First-principles data

Q: What does PET-OMAD-S (machine-learned potential) give for Ti2VCN2 [P3m1]?
A: The second-order elastic constant C44 is 191.9 GPa, the Poisson's ratio (Hill) is 0.249, the longitudinal sound velocity v_l (polycrystalline) is 9.397 km s⁻¹, the v_t (polycrystal) is 5.433 km s⁻¹ and the Θ_D (elastic) is 858.5 K.

Task: estimate the PET-MAD-S 1.6 (machine-learned potential) result for NaHgP [P63mc].
Answer: second-order elastic constant C44 3.95 GPa and Poisson's ratio (Hill) 0.297

Q: What does PW91 give for MgSnN2 [R3m]?
A: The second-order elastic constant C44 is 43.82 GPa, the Poisson's ratio (Hill) is 0.289, the longitudinal sound velocity v_l (polycrystalline) is 6.082 km s⁻¹, the v_t (polycrystal) is 3.314 km s⁻¹ and the Θ_D (elastic) is 447.3 K.

Task: estimate the PET-OMat-S (machine-learned potential) result for Zn7Se2Te5 [R3m].
Answer: second-order elastic constant C44 18.37 GPa, Poisson's ratio (Hill) 0.292, longitudinal sound velocity v_l (polycrystalline) 3.702 km s⁻¹, v_t (polycrystal) 2.005 km s⁻¹ and Θ_D (elastic) 219.8 K